{"formula": "m-HfO2(-111) with surface hydroxyls present as bridging OH (2.3 nm⁻²) and terminal OH (2.3 nm⁻²)", "case": "reaction MoCl5 → MoCl4* + Cl*, simulation cell cross-section 1.31 nm²", "xc": "HSE06-D3(BJ)//r²SCAN+rVV10", "remark": "not checked against measurements; other bonds change too", "E(adsorbed products) − E(separated reactants) [eV]": -4.18}